Within r2SCAN meta-GGA, La2Be3SiB4O14 in P1 is found to have a cell volume per atom of 9.0 Å³/atom.